First-principles data

* Ruddlesden-Popper Ba2SnO4 (I4/mmm): G0W0 with spin-orbit coupling calculated bandgap energy 4.80 eV
* tetragonal BaCu₂O₄ (P4/mnc): HSE06 calculated minimum direct band gap 3.38 eV, crystal density 4.92 g/cm^3, energy relative to the most stable decomposition products 63 meV/atom